Simulation summary

crystal & space group & case & method & remark & result \\
\hline
germanium-I & - & Bi at a substitutional site neighboring C at a substitutional site, at the measured lattice, charge 0, spin 1/2, about C3v symmetry, nucleus: Bi with 1 C at 2.56 Å and 3 Ge at 2.71 to 2.72 Å, part of the defect, 2.56 Å from the atom with the most spin & DD-PBE0 on HSE06 geometries & - & N↑ − N↓ in the atom's Voronoi cell 0.064 electrons \\
gaseous GeCl & - & name: chlorogermylidyne radical & G0W0@ωB97X-D3(BJ)//ωB97X-D3(BJ) & not checked against measurements & binding energy of the occupied level numbered 7 from the HOMO, degenerate sets counted once 16.7 eV; binding energy of the occupied level numbered 8 from the HOMO, degenerate sets counted once 24.9 eV \\
solid Hg(SiMe3)2 & - & molecular crystal, space group Ccce, 4 formula units per primitive cell & rev-vdW-DF2 & - & ρ 1.988 g/cm3; smallest of the lattice parameters a, b and c 8.937 Å; length of the second-longest crystallographic axis 14.690 Å; longest lattice parameter 17.662 Å \\
amorphous indium gallium zinc oxide with an atomic ratio of In:Ga:Zn = 5:1:6 & - & Zn atom (bonded to 4 O; to 5 O without the defect; 3.71 Å from the defect) at an O vacancy (charge +2; the missing O was bonded to 4 Zn; nearest metals Zn at 2.0 Å, Zn at 2.1 Å, Zn at 2.1 Å, Zn at 2.3 Å and Ga at 3.3 Å) & r²SCAN & not checked against measurements; a learned potential made the glass; without the cell's charged background, about 0.2 eV higher per unit of positive charge; with the core hole its sign may differ & initial-state chemical shift of the Zn 1s binding energy from its mean in the defect-free film 0.27 eV; change in the atom's initial-state Zn 1s binding energy on introducing the defect 0.23 eV \\
the gas-phase dissociative ionization e⁻ + Ru(NH2)(hfac)(CO)2 → Ru(NH2)(hfac)(CO)⁺ + CO + 2 e⁻ & - & hfac: hexafluoroacetylacetonato & PBE0-D3(BJ)//ωB97X-D3(BJ) & not checked against measurements & 0 K thermochemical threshold energy 9.64 eV \\
reaction Ni(tmeda)Cl2* → NiCl2* + tmeda* on Ni/Si-terminated NiSi(111) precovered with 2.6 H per nm² & - & 1.54 nm² cell, tmeda: tetramethylethylenediamine & harmonic transition-state theory on r²SCAN+rVV10//rev-vdW-DF2 & the same calculation in rev-vdW-DF2 missed its lab check on clean surfaces' barriers; the path may rise further; any barrier to entering the layer is left out; only an estimate, as no saddle converged; may be too fast, as any rise to the separated fragments isn't counted; may be bound too weakly, as this method favours another spin & log10 of the reactive sticking coefficient at 300 °C, neglecting site blocking by the layer 0.0 \\
rutile TiO2 & P42/mnm & Pt on Ti's site, charge +1, spin 1/2, about C1 symmetry, nucleus: O with 2 Ti at 1.94 to 2.02 Å and 1 Pt at 1.97 Å, 2.76 Å from the atom with the most spin & r²SCAN on HSE06 geometries & - & ¹⁷O quadrupolar coupling constant C_Q -6.58 MHz; N↑ − N↓ in the atom's Voronoi cell 0.032 electrons \\
Si₀.₅Ge₀.₅(100)-p(2×2) (clean, buckled dimers) & - & one impact of a neutral 35 eV Ar atom, incident along the normal, on a line that passes 0.80 Å from Ge at the top and 1.81 Å from Ge 1.5 Å below the top, slab at 0 K, depths below the host's highest atom, negative above it & r²SCAN molecular dynamics & one trajectory, not a mean & PE gain (t = 29.5 fs) 6.32 eV; PE gain (t = 37.5 fs) 3.41 eV; PE gain (t = 60.6 fs) 7.04 eV; PE gain (t = 102.7 fs) 14.32 eV; PE gain (t = 135.7 fs) 19.39 eV; PE gain (t = 182.9 fs) 22.90 eV \\
amorphous indium gallium zinc oxide with an atomic ratio of In:Ga:Zn = 2:1:1 & - & In atom (neighbours O at 2.06, 2.11, 2.14 and 2.24 Å; H at 1.81 Å; nearest metal Ga at 3.05 Å; 1.81 Å from the defect) at an O vacancy holding one H (charge +1; as H on metal; the missing O was bonded to 3 In; nearest metals In at 1.9 Å, In at 2.1 Å, In at 2.3 Å, In at 3.1 Å and Ga at 3.3 Å) & HSE06 on r²SCAN geometries & such values missed their lab check, which had only other elements; a learned potential made the glass & ¹¹⁵In nuclear quadrupole coupling constant (C_Q) 383 MHz; EFG asymmetry parameter η 0.49 \\
clean Co(0001) & - & ordered monolayer of the carboxylic acid C13H10O2 (R-COOH → RCOO* + ½ H2, R = biphenyl-4-yl), 3.81 molecules per nm², 2 per cell & rev-vdW-DF2 & this kind of calculation missed its lab check; such tilts were far too large & average inclination of the tails to the substrate normal 26.5 degrees \\
2H-MoTe2 (P63/mmc) with N on 1% of the Te sites (2.6×10²⁰ cm⁻³) & - & bulk layered crystal, periodic array of neutral dopants, at the undoped r2SCAN+rVV10 lattice, no spin-orbit coupling & TASK on r²SCAN+rVV10 geometries & not checked against measurements; its carriers are neither clearly free nor bound & energy of the conduction valley at K relative to the band edge in the undoped host 0.026 eV; variation with doping of E_c,K − E_CBM -0.048 eV; E_v − E_v,K (undoped host) 0.040 eV \\
CrF₃(011̄2) slab at its fivefold-coordinated site & - & reaction CrCl2* + F* → Cr vacancy + CrFCl2(g) at a top Cr atom (originally bonded to 5 F), 1.27 nm² cell & HSE06-D3(BJ)//r²SCAN+rVV10 & not checked against measurements; a state may be metastable; includes a rearrangement of the surface & E_des(etch product) 5.42 eV \\
amorphous In-Ga-Zn oxide (In:Ga:Zn = 1:4:1) & - & Ga atom (neighbours O at 1.81, 1.85, 1.90 and 2.02 Å; nearest metal Ga at 3.15 Å; 1.64 Å from the defect) at an O vacancy (charge +2; the missing O was bonded to 3 Ga; nearest metals Ga at 1.6 Å, Ga at 2.3 Å, Ga at 3.0 Å, Ga at 3.2 Å and Ga at 3.3 Å) & r²SCAN ΔSCF & not checked against measurements; a learned potential made the glass; includes a lasting rearrangement of the glass; without the cell's charged background, about 0.2 eV higher per unit of positive charge & ΔBE(Ga 2p) relative to the Ga mean in the defect-free film 0.35 eV \\
Al(CH3CH(CH2)CH3)(acac) adsorbed on Al/Ru-terminated RuAl(110) & - & acac: acetylacetonate & RPBE//rev-vdW-DF2 & the same calculation in rev-vdW-DF2 missed its lab check & ΔE_f [Al(s), CH₄(g), H₂O(g), H₂(g) reference] 7.71 eV \\
Sb(H₂PO₄)(OH)₂(H₂O)₂ + H₃PO₄ = Sb(H₂PO₄)₂(OH)(H₂O) + 2 H₂O (aqueous) & - & ligand, in any protonation state: phosphate & ωB97M-V/SMD//B3LYP-D4 with 12 explicit outer waters & not checked against measurements, and ωB97M-V/SMD's mean absolute error on binding constants is 2.5 log units & common logarithm of the reaction equilibrium constant at 25 °C 2.4; standard Gibbs free energy of reaction at 25 °C -13.7 kJ/mol \\
gas-phase reaction CuI + H₂O₂ → Cu(OOH) + HI & - & - & PBE0-D3(BJ)//ωB97X-D3(BJ) & the same calculation in ωB97M-V missed its lab check on transition metals' reaction enthalpies & heat of reaction ΔH at 298 K 162.6 kJ/mol \\
amorphous indium gallium zinc oxide with an atomic ratio of In:Ga:Zn = 1:2:1 & - & O atom (neighbours Ga at 1.85 Å (which has 4 O), Ga at 1.95 Å (4 O), Ga at 1.97 Å (4 O); 2.09 Å from the defect) at an O vacancy (charge +2; the missing O was bonded to 2 Ga and 1 Zn; nearest metals Ga at 1.9 Å, Zn at 2.3 Å, Ga at 2.6 Å, Zn at 3.2 Å and Zn at 3.2 Å), 1 eV broadening, energy scale calibrated to ZnO's measured peak & r²SCAN with half a core hole & not checked against measurements; a learned potential made the glass & O K-edge absorption intensity at the top of peak 1 of 4 (as a cross section) 1.22 Mb; cross section at the 2nd of 4 maxima in the O K-edge NEXAFS 1.01 Mb; O K-edge absorption cross section at the 3rd of 4 peaks 0.80 Mb; absolute height of the 4th of 4 oxygen K-edge XAS peaks 0.52 Mb \\
Si on Hf's site near the interface of monoclinic HfO2(001) on amorphous SiO2 & - & 0.4 Å into the monoclinic HfO2 from interface 2, at a site bonded to 7 O & r²SCAN & one site in one model; includes a wider rearrangement of the stack; not converged with the cell's size; the same calculation in HSE06 missed its lab check & thermodynamic transition level ε(0/-2) referenced to the valence band maximum of monoclinic HfO₂ 4.53 eV \\
reaction AlH3(N(CH3)3)* → AlH2(N(CH3)3)* + H* on Al/Ir-terminated IrAl(110) precovered with 6.8 Cl per nm² & - & 1.02 nm² cell & harmonic transition-state theory on r²SCAN+rVV10//rev-vdW-DF2 & the same calculation in rev-vdW-DF2 missed its lab check on clean surfaces' barriers; the saddle has no imaginary mode on a rigid slab; any barrier to entering the layer is left out; may be too fast, as any rise to the separated fragments isn't counted & log10 of the reactive sticking coefficient at 300 °C, neglecting site blocking by the layer 0.0 \\
monoclinic P21/c Hf₀.₅Zr₀.₅O₂ co-doped with Ga (9.38%) and V (9.38%) on the cation sublattice & - & stress-free, one quasi-random Hf13Zr13Ga3V3O64 cell & PBEsol & not checked against measurements & relative energy with respect to the ferroelectric Pca2_1 phase -45.0 meV per formula unit \\
baddeleyite (zirconia) & - & substitutional C impurity at the O site neighboring a substitutional Sc impurity at the Zr site, charge +1, spin 1, on the O site with 3 Zr at a mean 2.09 Å, about C1 symmetry, nucleus: Zr with 6 O at 2.04 to 2.33 Å and 1 C at 2.46 Å, 2.46 Å from the atom with the most spin & HSE06 & - & N↑ − N↓ in the atom's Voronoi cell 0.090 electrons; integrated s spin density inside the atomic PAW sphere 0.013 electrons; N_p↑ − N_p↓ in the atom's PAW sphere 0.005 electrons; d-projected spin magnetization within the atom's PAW sphere 0.050 electrons; f-projected spin magnetization within the atom's PAW sphere 0.002 electrons \\
diffusion of the pair of substitutional S and a vacancy on Ni sites along the Σ7 (321)[-111] symmetric tilt grain boundary in CsCl-type NiAl & - & - & PBEsol & not checked against measurements & point-defect segregation energy from bulk NiAl (negative if exothermic) -1.47 eV \\
monolayer AgBiP₂S₆ with a CuInP₂S₆-type structure & - & relaxed from a polar start, dipole pointing up & r²SCAN+rVV10 & not checked against measurements; it has no polar well & K-point valence band edge referenced to the upper vacuum level -6.291 eV; K-valley conduction band edge E_c relative to the vacuum level on the upper side -4.063 eV \\
gas-phase reaction [AlMe2(OAc)]2 → 2 AlMe2(OAc) & - & - & a collision-limit estimate on CCSD(T)//PBE0-D3(BJ) & not checked against measurements & maximum possible log10 k∞ at 200 °C, k∞ in s⁻¹ 5.4; maximum possible log10 k∞ at 300 °C, k∞ in s⁻¹ 7.7; maximum possible log10 k∞ at 400 °C, k∞ in s⁻¹ 9.3 \\
β-Si₃N₄(0001) slab terminated by 6.0 NH₂ and 6.0 NH per square nanometer of surface & - & C atom (in C2CoNO3; bonded to O and Co; one of 2 alike) of the adsorbed product of the step Co(CO)3(NO) → Co(CO)2(NO)* + CO, coverage 0.67 per nm² & r²SCAN on r²SCAN+rVV10 geometries & the product may have lower forms; less sure, as electrons probably drifted into a level that the hole pulls down & atoms-in-molecules (AIM) charge on C with the core vacancy present and its charge counted 0.41 e; ΔN_Bader of the adsorbate (core-hole state minus ground state, overestimates charge transfer) 0.19 \\
copper (Cu) & Fm3̄m, no. 225 & Co-F pair (Co on Cu's site and F on Cu's site), 108-site supercell, 4.05 Å apart, on lattice sites 3.57 Å apart, sharing no host neighbours & r²SCAN & - & change in total relaxation volume on association of the two defects 0.3 Å³; maximum host-atom displacement 0.07 Å; net Bader charge of cobalt 0.18 e; minimum Co-Cu distance 2.52 Å; displacement of Co from the ideal lattice site 0.00 Å; net Bader charge of fluorine -0.75 e \\
pentatitanium trisilicide (Ti₅Si₃) & P6₃/mcm, no. 193 & substitutional Fe impurity at the Si site & r²SCAN & - & local magnetic moment on Fe 2.19 μ_B; defect relaxation volume 0.1 Å³; minimum Fe-Ti distance 2.58 Å; minimum Fe-Si distance 2.84 Å \\
hydroxylated (0001) slab of hexagonal La₂O₃ (OH coverage: 10.0 nm⁻²) & - & F atom (in F5W; bonded to W; F-W 1.87 Å) of the adsorbed product of the step O-H* + WF6 → O-WF5* + HF, coverage 0.83 per nm² & r²SCAN on r²SCAN+rVV10 geometries & one of several forms of this termination; the surface is metastable, as it has a lower form; the product may have lower forms & ground-state Bader charge of F -0.62 e \\
amorphous In-Zn mixed oxide with a molar In-to-Zn ratio of 1:5 & - & Zn atom (bonded to 4 O; 3.85 Å from the defect) at an O vacancy (charge +2; the missing O was bonded to 4 Zn; nearest metals Zn at 1.7 Å, Zn at 2.4 Å, Zn at 2.7 Å, Zn at 2.9 Å and In at 3.1 Å) & r²SCAN & not checked against measurements; a learned potential made the glass; includes a lasting rearrangement of the glass; without the cell's charged background, about 0.2 eV higher per unit of positive charge; with the core hole its sign may differ & initial-state chemical shift of the Zn 1s binding energy from its mean in the defect-free film -0.09 eV; change in the atom's initial-state Zn 1s binding energy on introducing the defect 0.20 eV \\
the aqueous cleavage of the Si-N bond of Si(NH2)3-NH2 (a cluster model of silicon nitride) by F⁻ & - & no further explicit waters, etchant at 1 mol/L, associative path & r²SCAN-D4/SMD//B3LYP-D4 & this method missed its lab check; with so few waters the barrier may be far off; ωB97M-V's Si-N barriers are far below those from measured etch rates & Gibbs free energy of activation ΔG‡ at 25 °C for the greatest climb from the reactants or any previously reached minimum 97.5 kJ/mol; log10 of the per-bond transition state theory rate in s⁻¹ at 25 °C in 1 M etchant -4.3 \\
amorphous InGaZnO₄ surface with OH at an areal density of 6.9 nm⁻² & - & Cl atom (in Cl2Si; bonded to Si; one of 2 alike) of the adsorbed product of the step O-H* + O-SiCl3* → (O)2SiCl2* + HCl (earlier: SiCl4 binds at O-H and loses Cl as HCl), coverage 0.86 per nm² & r²SCAN on r²SCAN+rVV10 geometries & one small patch, and a learned potential made the glass; the surface is metastable, as it has a lower form; the product may have lower forms & ground-state Bader charge of Cl -0.76 e; atoms-in-molecules (AIM) charge on Cl with the core vacancy present and its charge counted 0.04 e; ΔN_Bader of the adsorbate (core-hole state minus ground state, overestimates charge transfer) 0.16; difference between the highest and lowest initial-state Cl 2p3/2 shifts of like atoms 0.17 eV \\
aqueous [Cr(C₂H₆NO)(H₂O)₄]²⁺ ion & - & octahedral, quartet, ligand bound by 1 alcohol O and 1 amine N; ligand, in any protonation state: ethanolamine & B3LYP-D4/C-PCM with no outer waters & - & length of the O–H bond to the most positive H atom 0.973 Å; ZPVE 500.0 kJ/mol; CN_Cr 6 \\